Calculated properties

ordered Na0.5Li0.5C (No. 44) was studied in PBE+D3(BJ), where its ΔH_mix relative to LiC (Immm) and NaC (Immm) equals 74.87 meV per atom.